The Li–Be complex (Li_Ga–Be_i) in α-gallium nitride (charge +1, spin 1/2, about Cs symmetry, nucleus: Ga with 4 N at 1.93 to 1.95 Å, 1.95 Å from the atom with the most spin, mean of 2 alike) was studied in PBEsol on HSE06 geometries (remark: the isotropic part lacks core polarization), where its isotropic ⁶⁹Ga hyperfine coupling a equals -65.4 MHz and its axial ⁶⁹Ga hyperfine coupling b (A∥ = a + 2b) equals 2.53 MHz.